Calculated properties

DFT-r2SCAN run on hexagonal tantalum disilicide, (11-21) face finished: γ_surf = 2.10 J/m²
DFT-r2SCAN run on half-Heusler BiPdLa finished: largest principal value of the r2SCAN BTE lattice thermal conductivity tensor at room temperature = 2.67 W/m·K
DFT-r2SCAN run on Sc₄As₃S (space group Pm-3m, cubic) finished: cell volume per atom = 19.8 Å3/atom
DFT-r2SCAN run on CdLu₂O₄ (space group Fd-3m, cubic) finished: modulus of rigidity = 56 GPa, tensile modulus = 147 GPa
r2SCAN+rVV10 run on Ag3SbTe3 (space group R-3), (0001) surface finished: valence band maximum below the vacuum level = 4.59 eV
DFT-r2SCAN run on Rh₇Nb (space group Fm-3m, cubic), (331) face finished: γ_surf = 2.55 J/m²
DFT-r2SCAN run on Tc₃NbHf₂ (space group P4/mmm, tetragonal) finished: ΔEf = -0.51 eV per atom
DFT-HSE06 run on KAgZrTe3 (space group Cmcm) finished: calculated band gap = 0.27 eV
DFT-r2SCAN run on MnMo₅ (space group P4/mmm, tetragonal), (113) face finished: E_vac − EF = 3.91 eV
DFT-HSE06 run on K2PtC2 (space group P-3m1) finished: cell volume per atom = 24.2 Å3/atom
DFT-r2SCAN run on AuMg₁₁Ba (space group C2/m, monoclinic), (20-1) face finished: γ_surf = 0.76 J/m²
DFT-r2SCAN run on Al₂SiTe (space group I-42d, tetragonal) finished: ΔEf = -0.20 eV per atom